Calculated properties

r2SCAN+rVV10 run on trigonal AlInMgS4 (P3m1, #156) finished: shear modulus = 21 GPa, Young's modulus = 53 GPa
Meep, on r2SCAN run on tetragonal Au4Bi4Cs (P42/nmc, #137), gap: HSE06 finished: mask's difference in best focus between two pitches = 13.2 nm, contrast of the mask's dense lines = 94.0 %